[vdW-DF-cx] TiW2Ga in P4/mmm (remark: doubtful: it includes the strain energy of another functional's geometry): formation energy = -0.04 eV/atom
[CHGNet 0.3.0 (machine-learned potential)] TaMo5 in P2/m, -1% uniaxial strain along [100]: energy relative to the unstrained cell = 0.501 meV/atom, uniaxial stress, positive in tension = -0.938 GPa
[DFT-r2SCAN] TiCu2 in Fd-3m: net magnetic moment = 0.65 μB/atom
[DFT-HSE06] Zr2NbIr2 in Immm, at the lattice parameters of Zr2NbCo2: lowest optical phonon at the zone centre (negative if imaginary) = 52.84 cm⁻¹
[DFT-r2SCAN] BaAu2GeTe4 in I222: formation energy = -0.60 eV/atom
[DFT-r2SCAN] Cu3Si in I4/mmm: resistivity times mean free path, ρλ (in the basal plane) = 8.838 10⁻¹⁶ Ω m², resistivity times mean free path, ρλ (along c) = 10.10 10⁻¹⁶ Ω m²
[DFT-HSE06] Pb3CdS2Se2 in R3m, shear strain of +3.6% between the [11-20] and [1-100] directions (remark: without LO-TO splitting): highest zone-center phonon frequency = 241 cm-1
[DFT-HSE06] V2Nb4C3 in P-3m1: formation energy = -0.60 eV/atom